Calculated properties

formula  space group  system  theory  remark  result
intact Al-O bond near the Al₂O₃/4H-SiC interface on the (0001) face  -  1.3 Å into the amorphous Al2O3 from interface 1, the Si face, (0001), of 4H-SiC against Al2O3, total charge 0, reaction: Al-O + H2O → Al-OH + H-O  r2SCAN + transition-state theory with a kT/h prefactor  one path at one site in one model; an end point may not be fully relaxed; r2SCAN's zero-point terms may not suit the hybrids; not checked against measurements  log10 of the zero-point-energy-corrected forward reaction frequency in Hz (s⁻¹) at 125 °C -2.3; log10 of the zero-point-energy-corrected forward reaction frequency in Hz (s⁻¹) at 400 °C 4.1; log10(k_rev/s⁻¹) with zero-point energy correction at 125 °C 10.5; log10(k_rev/s⁻¹) with zero-point energy correction at 400 °C 11.7
scandium-doped HfO₂, monoclinic P21/c polymorph, 6.25% cation-site substitution, 1.56% of O sites vacant as compensation  -  -1% biaxial strain relative to the polar phase's (111) plane, lowest-energy orientation for this phase, one Hf₃₀Sc₂O₆₃ SQS cell  r2SCAN+rVV10  not checked against measurements; the monoclinic phase is strongly distorted  energy relative to the polar orthorhombic Pca2_1 film 27.8 meV per formula unit
near-interface Ga dangling bond backed by three N, SiO₂ on the polar faces of GaN  -  0.7 Å into the GaN from interface 1, the Ga face, (0001), of GaN against SiO2, total charge 0, reaction: among the atoms of Ga-H + H2O, a step that breaks Ga-H and O-H and forms Ga-O, Ga-H and H-H  RPBE  one path at one site in one model; a more direct path may be much lower; not checked against measurements  transition-state energy relative to the isolated neutral passivated site and gas-phase H₂O 0.25 eV
Ir(111), with a quarter layer of O in fcc hollows (2×2)  -  band of the bend of CH bonded to two C and Ru (mixed with the twist of CH2 bonded to two C; C-C stretch of CH bonded to two C and Ru; the 3rd highest in wavenumber of 6 such; 5 modes per cell) at the reacting site after the step Ru(EtCp)2 → C14H17Ru* + H* (Ru(EtCp)2 dissociates at a C-H bond of an ethyl's CH3), 1.0 nm² cell  r2SCAN+rVV10  the product may have lower forms  relative contribution of the named vibration to the band 41 %
Si₅₂N₅₆H₁₆ supercell representing Si-rich amorphous SiN:H with 13 at% H  -  reaction Si-N + HBr → Si-Br + H-N of one molecule with one Si-N bond, at one 1.82 Å bond picked as typical, with the attacked Si bonded to 3 N and 1 Si, and the leaving N to 3 Si at angles of 104° and 113° to the bond  PBE0-D3(BJ) on r2SCAN+rVV10 geometries  the same calculation in r2SCAN+rVV10 missed its lab check on reaction energies; the glass is a bond-switching model; the molecule falls apart with no barrier; the attacked bond doesn't fully break  ΔEr with respect to the isolated gas molecule and the empty glass host (exothermic if < 0) -0.32 eV
interstitial F in the subsurface of Al/Co-terminated CoAl(110)  -  most favorable subsurface site in the 2.15–4.3 Å depth range for the most weakly adsorbed atom at a coverage of 10.3 F atoms per nm² (7 per supercell), the rest left on the surface  rev-vdW-DF2  -  frequency ν of the softest of the three localized F modes with the host held fixed 232 cm-1; median of the three fluorine vibration frequencies in the rigid-lattice approximation 289 cm-1; highest of three vibrational eigenfrequencies with only the F atom free to move 526 cm-1
polar Pca2₁ Hf₀.₅Zr₀.₅O₂ with cation-site fractions of 9.38% Sc and 9.38% P  -  stress-free, one Hf₁₃Zr₁₃Sc₃P₃O₆₄ SQS, most favourable unconstrained ferroelectric reversal path identified in a cell of 32 f.u.  r2SCAN+rVV10  not checked against measurements; may be too low  ferroelectric switching barrier 71.3 meV per formula unit
thermal ALD of ScSi on Sc/Si-terminated ScSi(010) (axes c < a < b) from Sc(MeCp)3, then Si2Cl6, then H2  -  doses: 10 Pa for 2 s then 100 Pa for 10 s then 100 Pa for 10 s, with 5 s purges  a mean-field microkinetic model on optB88-vdW//rev-vdW-DF2 (worse than guessing on published processes)  this model missed its lab check; the model has no silicide that is richer in Si; growth from the precursor alone may be false; the precursor already loosens a ligand as it lands; the model has no sink for the precursor's carbon, so any that stays limits growth; some by-products' volatility is assumed; self-limited growth, off the film's composition, with solid Sc2C3 favoured  net growth per cycle (GPC) of Sc at 400 °C 0.23 atoms/nm²
amorphous Ga-Zn-O with Ga:Zn = 1:1  -  O atom (bonded to 1 Ga and 2 Zn at 1.82 to 1.97 Å), pristine, quenched model 8  r2SCAN with semicore states  such values missed their lab check; a learned potential made the glass  ¹⁷O quadrupolar coupling constant C_Q 5.24 MHz
cubic Rh-Al compound RhAl  #221  Cu in solid solution, chemical potentials bounded by the elemental phases or spontaneous vacancy formation, competing compounds not considered  RPBE on r2SCAN geometries  the same calculation in r2SCAN missed its lab check  equilibrium activation energy Q for diffusion via Al vacancies in the Rh-rich limit, measured from its lowest-energy site 2.27 eV; Q (V_Al mechanism, equilibrium, Al-rich, from the most stable site) 4.69 eV
TS of the protolysis TiCl₄(g) + HBr(g) → TiBrCl₃(g) + HCl(g)  -  along the singlet reaction coordinate  ωB97X-D3(BJ)  -  absolute value of the imaginary frequency 461 cm-1; sum of Hirshfeld atomic charges Σq over the fragment from reactant 1 -0.01 e
Si(110), with one F on each top Si atom  -  etch step (*Si)(*SiF)2SiF + Cl(g) → (*Si)(*SiF)SiClF + *SiF• (Cl• breaking the Si-Si chain bond), 1.25 nm² cell  r2SCAN+rVV10  other bonds change too; the saddle covers only a later part of the step; the saddle may be that of another motion  zero-point correction to the activation barrier (from the start of the path) 0.01 eV
wurtzite GaN  #186  lithium-for-gallium substitution complexed with an interstitial hydrogen atom (Li_Ga–Hᵢ), 0 charge state, S = 1/2, symmetry close to Cs  HSE06  -  total net spin on gallium atoms -0.02 electrons; total net spin on hydrogen atoms 0.00 electrons; total net spin on lithium atoms 0.03 electrons; total net spin on nitrogen atoms 0.98 electrons
Ta–O bond-breaking reaction of TaO(OH)₂-OTaO(OH)₂ (Ta₂O₅ cluster model) in water with NH₂OH as the O-nucleophile  -  3 additional explicit water molecules, 1 M etchant, pathway in which the metal first binds the incoming group  ωB97M-V/SMD//B3LYP-D4  this method missed its lab check; the metal has fewer neighbors than in many solids, so may react far more easily than its film; the metal may hold too few waters; ωB97M-V's barriers on metals are below measured ones; forms with a further bridge, which can be much lower, were left out  Δ‡G at 25 °C (greatest increase from the reactants or any preceding local minimum) 63.1 kJ/mol; log10(k_Eyring/s⁻¹) per bond at 25 °C with 1 mol/L etchant 1.7
amorphous In-Ga oxide (In:Ga = 3:1)  -  In atom (bonded to 5 O at 2.05 to 2.26 Å), defect-free, quenched sample 8  LAK on r2SCAN geometries  such values missed their lab check, which had only other elements; a learned potential made the glass  nuclear quadrupole interaction constant C_Q(¹¹⁵In) -115 MHz
antiferrodistortive SrTiO₃  -  cobalt-for-titanium substitution (CoTi), total magnetic moment 4 μB for q = -1 and 3 μB for q = -2  DD-r2SCAN  depends on the cell's size; may include a distortion of the host itself; such values missed their lab check  structural relaxation energy of the q = -1 state from the atomic positions of the q = -2 state 0.92 eV; dimensionless Huang–Rhys coupling constant S for the defect relaxing in charge state -1 from its charge -2 geometry 18; effective harmonic phonon energy of the q = -1 potential energy curve in the -1/-2 configuration coordinate diagram 40 meV; structural relaxation energy of the q = -2 state from the atomic positions of the q = -1 state 1.00 eV; dimensionless Huang–Rhys coupling constant S for the defect relaxing in charge state -2 from its charge -1 geometry 19; effective harmonic phonon energy of the q = -2 potential energy curve in the -1/-2 configuration coordinate diagram 44 meV